* CaNiBN [P4/nmm, #129]: isotropic Eliashberg theory in r²SCAN isotropic Eliashberg Tc (r2SCAN) 0.3 K; vs experiment: superconducting temperature 2.2 K (synthesized at high pressure)
* BaNb7O9 [P4/mmm, #123]: isotropic Eliashberg theory in r²SCAN isotropic Eliashberg Tc (r2SCAN) 0.0 K
* Sc2Zr3N4 [C2/m, #12]: isotropic Eliashberg theory in r²SCAN isotropic Eliashberg Tc (r2SCAN) 2.5 K
* antiperovskite La3SnN: isotropic Eliashberg theory in r²SCAN isotropic Eliashberg Tc (r2SCAN) 1.8 K